Simulation summary

PBEsol gives tetragonal TiIrRhIn in I$\bar{4}$m2 an E$_f$ of -0.64 eV atom⁻¹.
r2SCAN+rVV10 gives rhombohedral Al$_3$BSb$_4$ in R3m an E$_f$ of 0.04 eV atom⁻¹.
PBEsol gives Hf3ZrIn2C2 in P3m1 an E$_f$ of -0.78 eV atom⁻¹.
BLYP predicts that cubic Mg$_2$PdAg in Fm$\bar{3}$m has an E$_f$ of -0.56 eV atom⁻¹.
HSE06 predicts that Nb4MoSi in Cmmm has an E$_f$ of -0.23 eV atom⁻¹.
SCAN+rVV10 gives tetragonal FrRbK$_2$OCl$_2$ in I4mm an E$_f$ of -1.81 eV atom⁻¹.
PBEsol predicts that cubic MgHfAu$_2$ in Fm$\bar{3}$m has an E$_f$ of -0.59 eV atom⁻¹.
vdW-DF3-opt2 predicts that trigonal HfNb$_3$S$_6$Te$_2$ in P3m1 has an E$_f$ of -1.08 eV atom⁻¹.
r2SCAN gives triclinic BaAgO$_4$ in P$\bar{1}$ an E$_f$ of -1.04 eV atom⁻¹.
PET-OMat-S (machine-learned potential) predicts that cubic MgTiPtCu in F$\bar{4}$3m has an E$_f$ of -0.53 eV atom⁻¹.
PET-MAD-S 1.6 (machine-learned potential) predicts that tetragonal AgInSn$_2$ in P4/mmm has an E$_f$ of 0.11 eV atom⁻¹.
PBEsol predicts that tetragonal YPdZnGe$_2$ in I$\bar{4}$m2 has an E$_f$ of -0.70 eV atom⁻¹.
PBEsol predicts that trigonal NaAlS$_2$ in P$\bar{3}$m1 has an E$_f$ of -1.23 eV atom⁻¹.
MACE-MPA-0 (machine-learned potential) gives MoNiSi2 in Cm an E$_f$ of -0.32 eV atom⁻¹.
SevenNet-0 (machine-learned potential) predicts that monoclinic TaMoW$_2$ in P2/m has an E$_f$ of -0.20 eV atom⁻¹.
LAK gives tetragonal TiNiAl$_2$ in P4/mmm an E$_f$ of -0.55 eV atom⁻¹.
PBEsol gives trigonal La$_2$CuAl$_3$ in P3m1 an E$_f$ of -0.35 eV atom⁻¹.
mBEEF predicts that tetragonal PtAl$_4$Si in P4/mmm has an E$_f$ of -0.53 eV atom⁻¹.
PBEsol predicts that trigonal MgCd$_4$Hg$_3$Se$_8$ in P3m1 has an E$_f$ of -0.51 eV atom⁻¹.
MACE-MPA-0 (machine-learned potential) predicts that Zr2CrZn3 in R-3m has an E$_f$ of -0.14 eV atom⁻¹.
PET-OMat-S (machine-learned potential) predicts that Pd2Al3Sn in Pn-3m has an E$_f$ of -0.53 eV atom⁻¹.
r2SCAN+SOC gives TiWCN in I41md an E$_f$ of -0.75 eV atom⁻¹.
r2SCAN gives BaCaAg2As2 in P-3m1 an E$_f$ of -0.91 eV atom⁻¹.
RPA@r2SCAN predicts that tetragonal NbNi$_2$Si$_3$ in P$\bar{4}$m2 has an E$_f$ of -0.26 eV atom⁻¹.